Computed values

Cs2EuMgSb2 (P-4m2)
functional: r²SCAN+rVV10
conduction-band effective mass: 0.36 m0